First-principles data

SnGe2SeTe2 in Immm by PET-OMat-S (machine-learned potential) => Hill-averaged shear modulus G_H 20.28 GPa, E_Hill 52.91 GPa, polycrystalline Poisson's ratio ν (Hill average) 0.304, longitudinal sound speed in the polycrystalline material 3.452 km/s, transverse sound velocity v_t of the polycrystalline aggregate 1.831 km/s, Θ_D (elastic) 202.2 K